Computed values

Q: What does the Boltzmann equation for a metal (on r2SCAN's electron-phonon coupling, with PBEsol's spin-orbit correction) give for AlTa3W2 (space group P4/mmm, no. 123) (spin-orbit: if heavy)?
A: The phonon-limited resistivity at 300 K in r2SCAN, with any correction for spin-orbit coupling is 43.11 μΩ cm, the phonon-limited resistivity at 300 K along the best direction is 37.76 μΩ cm, the ratio of the highest to the lowest resistivity by direction is 1.59, the mean free path of electrons at 300 K in r2SCAN, with any correction for spin-orbit coupling is 5.7 nm, the Drude lifetime of the electrons at 300 K in r2SCAN, with any correction for spin-orbit coupling is 12.9 fs and the resistivity at 300 K of a square wire 8 nm wide in r2SCAN, with any correction for spin-orbit coupling is 60.9 μΩ cm.

Q: What does r2SCAN+U give for Cr2F5 (space group C2/c, no. 15)?
A: The shear modulus is 33 GPa and the Young's modulus is 81 GPa.